First-principles data

(11-20) ordered AlP0.6As0.4 surface (R3m), 7.9 Å thick layer by DFT-r2SCAN (remark: doubtful: it includes the strain energy of another functional's geometry) => surface energy σ 0.94 J m-2
(11-20) Pb4SnSe5 surface (R-3m), 4.4 Å thick layer by DFT-PBE => surface energy σ 0.17 J m-2